First-principles data

bare TiN(100) slab, reaction [C6H5N]H* + TiCl4 → [C6H5N]TiCl3* + HCl at a full inhibitor layer of aniline (bound by aniline → C6H6N* + ½ H2; 4.5 per nm²), less one molecule per cell,, 1.78 nm² surface unit cell, gas-phase pressure of 10 Pa
functional: transition-state theory on rev-vdW-DF2//r2SCAN+rVV10
remark: not checked against measurements; a lower path may exist; from a constrained structure, not a true saddle; the top may be a constrained point on the way into the layer; with estimated vibrations
Arrhenius activation energy at 250 °C, relative to the adsorbed state: 2.50 eV
lg(k/s⁻¹) for the reaction starting from the adsorbed state, 250 °C: -10.6
base-10 logarithm of the reactive sticking coefficient, 250 °C: -6.6

gas-phase reaction SiF3(NHtBu) → SiF3 + NHtBu
functional: a collision-limit estimate on CCSD(T)//PBE0-D3(BJ)
remark: not checked against measurements
log10(k∞,max/s⁻¹) at 200 °C: -33.0
log10(k∞,max/s⁻¹) at 300 °C: -23.8
log10(k∞,max/s⁻¹) at 400 °C: -17.3

monoclinic (P21/c) Hf0.5Zr0.5O2 with Ti on 6.25% of the cation sites, clamped to the polar phase's (001) plane at +2% biaxial strain, in its own lowest orientation, one quasi-random Hf15Zr15Ti2O64 cell
functional: DFT (LDA)
remark: not checked against measurements
average clamped static dielectric constant: 19.3
out-of-plane static dielectric constant at constant strain, long and twofold axes lying in the film plane: 22.5
mean optical dielectric constant: 5.25
minimum principal static dielectric constant (clamped, constant strain): 15.9
intermediate principal value of the clamped static dielectric tensor: 19.5
largest principal static dielectric constant at fixed strain: 22.5

electron-impact ion-pair formation from gas-phase XeF$_{4}$ giving XeF$_{3}$⁺ and F⁻
functional: PBE0-D3(BJ)//ωB97X-D3(BJ)
remark: not checked against measurements
thermochemical threshold at 0 K: 9.84 eV

HBr on fluorinated α-Al$_{2}$O$_{3}$(0001) with 15.3 bridging F/nm², coverage 0.73 × 10¹⁴ cm⁻², molecular state
functional: r2SCAN+rVV10
sum of the net atomic Bader charges over the adsorbate: 0.01 e
adsorbate-induced shift of the vacuum level: 0.23 eV

amorphous indium gallium oxide with an atomic In:Ga ratio of 3:1, In atom (bonded to 5 O and 1 H; to 6 O without the defect; 2.05 Å from the defect) at interstitial H (charge -1; as H on metal; nearest metals In at 1.8 Å, In at 2.0 Å, Ga at 3.3 Å, Ga at 3.4 Å and Ga at 3.5 Å)
functional: HSE06 on r2SCAN geometries
remark: such values missed their lab check, which had only other elements; a learned potential made the glass; usually not the lowest form at this charge; includes a lasting rearrangement of the glass
C_Q(¹¹⁵In): -139 MHz

Ge(100)-(2×1) with 0.5 ML OH and 0.5 ML H, one of each per dimer, every OH on the same side of the dimer row, reaction O-H* + Hf(NEtMe)4 → O-Hf(NEtMe)3* + HNEtMe (first ligand exchange), slab model with a 1.28 nm² lateral cell
functional: r2SCAN+rVV10
remark: not checked against measurements
reaction energy from separated reactants to separated products: -1.63 eV
E$_{rxn}$ at the most stable site found (separated products vs. separated reactants): -1.68 eV
energy of reaction from isolated reactants to adsorbed products, before any product desorbs: -2.33 eV
energy of desorption of the gaseous product: 0.70 eV

gas-phase insertion Co(tmeda)Cl2 + SiH2 → Co(SiH2Cl)(tmeda)Cl, tmeda: tetramethylethylenediamine
functional: collision theory for hard spheres 5 Å across
remark: not checked against measurements; no saddle was found, and the real rate may be far lower; may be far slower at low pressure
upper bound on log10 k$_{HPL}$ at 100 °C (k in cm³/molecule/s): -9.4
upper bound on log10 k$_{HPL}$ at 200 °C (k in cm³/molecule/s): -9.3
upper bound on log10 k$_{HPL}$ at 300 °C (k in cm³/molecule/s): -9.3
upper bound on log10 k$_{HPL}$ at 400 °C (k in cm³/molecule/s): -9.2

second intermediate in the aqueous cleavage of the Si-H bond of Si(SiH3)(NH2)(OH)-H (a cluster model of silicon with nitrogen) by F⁻, 3 further explicit waters, etchant at 1 mol/L, associative path; at this point: adduct
functional: B3LYP-D4/C-PCM
interatomic distance r(Si-H) for the bond to the departing group: 1.488 Å
new-bond length d(Si–F): 1.737 Å
angle between the newly bound group and the leaving group at the reaction center: 92 degrees

gas-phase dissociative ionization e⁻ + GaBr3(NCMe) → GaBr2(NCMe) + Br⁺ + 2 e⁻, NCMe: acetonitrile
functional: PBE0-D3(BJ)//ωB97X-D3(BJ)
remark: not checked against measurements
thermochemical threshold at 0 K: 15.48 eV

pristine Cu(111), ordered monolayer of the carboxylic acid C3H6O2 (R-COOH → RCOO* + ½ H2, R = ethyl), 3.64 molecules/nm², 1 per cell
functional: rev-vdW-DF2
remark: this kind of calculation missed its lab check; such changes were mostly too negative
ΔWF upon coating: -1.01 eV

hydroxylated monoclinic ZrO2(-111), with 4.5 bridging OH per nm², reaction Ru(tmm)(CO)3 → Ru(tmm)(CO)2* + CO (Ru(tmm)(CO)3 = tricarbonyl(trimethylenemethane)ruthenium) at a full inhibitor layer of acetylacetone (enol) (bound by Hacac + OH* → C5H7O2* + H2O; 3.0 per nm²), 1.33 nm² cell
functional: rev-vdW-DF2//r2SCAN+rVV10
remark: not checked against measurements; from a constrained structure, not a true saddle
ΔE‡ relative to the separated reactants: 3.72 eV
activation barrier from the adsorbed state: 4.14 eV
shift of the transition-state energy by the inhibitor, inhibited less uninhibited surface, each at its best site: 2.79 eV

titanium trialuminide (I4/mmm), suspended (112)-oriented film, 1.14 nm in thickness,, D022 structure, 5 atomic layers, 300 K, current along [1-10]
functional: PBEsol on rescaled r2SCAN geometries
remark: not checked against measurements; functionals differ widely on its moments
G$_{ball}$/W (ΔE$_{F}$ = -0.2 eV): 6.49 G₀/nm
G$_{ball}$/W (ΔE$_{F}$ = -0.1 eV): 5.41 G₀/nm
G$_{ball}$/W (ΔE$_{F}$ = +0.1 eV): 5.08 G₀/nm
G$_{ball}$/W (ΔE$_{F}$ = +0.2 eV): 5.18 G₀/nm

MoOCl$_{4}$ on amorphous SiO$_{2}$ with 2.1 trimethylsiloxy (OSiMe3) and 2.1 OH groups per nm², coverage 0.69 × 10¹⁴ cm⁻², molecular state
functional: rev-vdW-DF2//r2SCAN+rVV10
remark: not checked against measurements; one small patch, and a learned potential made the glass; the surface is metastable, as it has a lower form
E$_{ads}$ (negative for stable adsorption): -0.54 eV

1L-MoSe$_{2}$ on polar 1L-In$_{2}$S$_{3}$ (α-In$_{2}$Se$_{3}$ type), MoSe$_{2}$ (2×2) rotated 30° on the four-coordinate face of the polar monolayer (√3×√3), the latter strained to match and polarized toward the interface
functional: rev-vdW-DF2
remark: not checked against measurements
computed energy gap: 1.22 eV

amorphous InGaZnO$_{4}$ quenched at 3 K/ps, Ga atom (bonded to 5 O; 3.67 Å from the defect) at an O vacancy holding one H (charge +1; as H on metal; the missing O was bonded to 2 Ga and 2 Zn; nearest metals Zn at 1.6 Å, Zn at 2.2 Å, Ga at 2.3 Å, Ga at 2.6 Å and Ga at 3.5 Å)
functional: LAK on r2SCAN geometries
remark: such values missed their lab check; a learned potential made the glass
C_Q(⁷¹Ga): 19.3 MHz

a-Si$_{2}$N$_{2}$O (NH$_{2}$: 1.7 nm⁻², OH: 3.4 nm⁻², NH: 3.4 nm⁻²), (tert-butyl)phosphine adsorbed, 1.18 nm² surface unit cell, gas-phase pressure of 10 Pa
functional: transition-state theory on rev-vdW-DF2//r2SCAN+rVV10
remark: not checked against measurements; one patch of a glass that a learned potential made; the slab has a lower form
base-10 logarithm of the equilibrium fractional coverage of the intact adsorbate at 250 °C, without reactions: -8.2

hexagonal gallium nitride, nearest-neighbor $\mathrm{Fe_{Ga}}$–$\mathrm{Si_{Ga}}$ pair, charge +1, C1 symmetry, atom: the defect's Si, with 4 N as neighbours
functional: DFT (r2SCAN)
largest eigenvalue of the on-site force-constant matrix (all other atoms held fixed): 30.3 eV/Å²
middle eigenvalue of the on-site force-constant matrix with all other atoms held fixed: 29.7 eV/Å²
on-site force constant along the softest direction (all other atoms fixed): 28.6 eV/Å²

Al(CH3CH(CH2)CH3)F adsorbed on Al/Rh-terminated RhAl(110)
functional: RPBE//rev-vdW-DF2
remark: the same calculation in rev-vdW-DF2 missed its lab check
E$_{f}$ (vs. Al(s), CH$_{4}$(g), HF(g), H$_{2}$(g)): 0.77 eV

O vacancy near the amorphous Al$_{2}$O$_{3}$/amorphous SiO$_{2}$ interface, 5.2 Å into the amorphous Al$_{2}$O$_{3}$ from interface 1, site bonded to 4 Al, E$_{F}$ at the VBM of amorphous Al$_{2}$O$_{3}$, vs. O$_{2}$ molecules
functional: HISS
remark: one site in one model; not converged with the cell's size; not checked against measurements
formation energy, charge state -2: 19.00 eV

clean GaSb(110) surface, reaction Al (adatom) + Ga (top layer) → Al (top layer) + Ga (adatom) (an adatom's exchange into the top layer), slab model with a 1.58 nm² lateral cell
functional: RPBE//r2SCAN+rVV10
remark: not checked against measurements
reaction energy (negative = exothermic): -0.42 eV

(Al + Ta)-doped rutile TiO$_{2}$ (8-f.u. cell, Ti sites substituted with 1 Al and 1 Ta), lowest-energy arrangement considered, 0% biaxial epitaxial strain, (001) film, space group Cm, ideal rutile axes ordered a ≤ b, single-domain state at 0 K with strain held fixed
functional: DFT (LDA)
remark: the same calculation in r2SCAN+rVV10 missed its lab check; the cell is polar, so this may be a frozen ferroelectric's response; r2SCAN+rVV10 missed a lab check of how strain shifts anatase's soft mode; undoped rutile TiO2 comes out much too soft
induced polarization along the film normal at E = 1 MV/cm (softer bias polarity): 8.08 μC/cm2
out-of-plane energy storage density at 1 MV/cm (softer polarity): 4.04 J/cm³

amorphous In-Ga-Zn oxide (In:Ga:Zn = 2:1:1), Ga atom (bonded to 4 O at 1.82 to 1.94 Å), defect-free, quenched sample 5
functional: LAK on r2SCAN geometries
remark: such values missed their lab check; a learned potential made the glass
C_Q(⁷¹Ga): -21.1 MHz

gaseous CF3OCHF2, name: difluoromethyl trifluoromethyl ether
functional: ωB97M-V//ωB97X-D3(BJ)
carbon 2p content of the orbital containing the added electron in the fragmented negative ion: 39 %
oxygen 2p content of the orbital containing the added electron in the fragmented negative ion: 34 %
fluorine 2p content of the orbital containing the added electron in the fragmented negative ion: 21 %
spatial extent (rms radius) of the excess-electron orbital in the fragmented anion: 2.0 Å

Lu$_{2}$Ni$_{12}$P$_{7}$ (P$\bar{6}$)
functional: DFT (r2SCAN)
lattice parameter along the a axis: 8.952 Å
lattice parameter c: 3.624 Å

dissociation of adsorbed acac into adsorbed CH$_{3}$C(O)CC(CH$_{3}$)O and H on Ir(111), acac: acetylacetonate
functional: non-spin-polarized r2SCAN+rVV10//rev-vdW-DF2
remark: the same calculation in rev-vdW-DF2 missed its lab check; these minima needn't be the lowest
E$_{TS}$ − E$_{min}$, with min the local minimum just before the transition state: 0.133 eV
reverse activation barrier from the local minimum immediately after the transition state: 0.457 eV

hexagonal wurtzite AlN containing lanthanum on 25% of cation sites, arranged as whole columns along [0001], single-domain configuration, supercell of Al$_{36}$La$_{12}$N$_{48}$, σ$_{ij}$ = 0 for all components
functional: r2SCAN+rVV10
remark: not checked against measurements
e33: 0.79 C/m2
e31: -0.39 C/m2
e15: -0.52 C/m2
substrate-clamped piezoelectric coefficient (e$_{31}$,f): -0.58 C/m2

In-Ga-Zn oxide (amorphous, 1:1:2 metal atomic ratio), Ga atom (bonded to 4 O; 2.91 Å from the defect) at an O vacancy holding two H (charge 0; as two H on metals; the missing O was bonded to 3 In and 1 Zn; nearest metals In at 2.1 Å, Zn at 2.3 Å, In at 2.5 Å, In at 2.6 Å and Zn at 3.4 Å)
functional: DFT (r2SCAN)
remark: such values missed their lab check; a learned potential made the glass; includes a lasting rearrangement of the glass
C_Q(⁷¹Ga): 15.0 MHz
η (EFG): 0.20

reaction of adsorbed MoCl$_{5}$ with adsorbed B to give adsorbed MoCl$_{4}$ and adsorbed BCl on Mo(110) pre-covered with 23.2 B atoms per nm², slab area 1.12 × 10⁻¹⁴ cm² per cell
functional: r2SCAN+rVV10//rev-vdW-DF2
remark: this method puts whole depositions too far uphill; an adsorbed state may be short-lived
energy of reaction with all species adsorbed separately: -2.82 eV

Li2CuAs (P63/mmc), r2SCAN structure
functional: DFT (r2SCAN)
ballistic conductance per unit area across the (0001) plane: 0.0547 ×10¹⁵ S/m²
ballistic conductance per unit area across the (10$\bar{1}$0) plane: 0.141 ×10¹⁵ S/m²
ballistic conductance per unit area across the (11$\bar{2}$0) plane: 0.142 ×10¹⁵ S/m²
ballistic conductance per unit area across the (10$\bar{1}$1) plane: 0.133 ×10¹⁵ S/m²

gas-phase insertion pathway from MoOCl$_{3}$ + SiH$_{2}$ to MoO(SiH$_{2}$Cl)Cl$_{2}$
functional: ωB97M-V//ωB97X-D3(BJ)
Eckart tunnelling correction κ for the highest-energy TS at 100 °C: 1
Eckart tunnelling correction κ for the highest-energy TS at 200 °C: 1
Eckart tunnelling correction κ for the highest-energy TS at 300 °C: 1
Eckart tunnelling correction κ for the highest-energy TS at 400 °C: 1

gaseous ZrCpMe⁺, doublet, cation of: (cyclopentadienyl)(methyl)zirconium
functional: ωB97X-D3(BJ)
smallest zirconium–carbon internuclear separation (central atom to ligand): 2.153 Å
longest Zr–C distance from the central atom to a ligand: 2.458 Å
angle at Zr between C and the center of the Cp ring: 111 degrees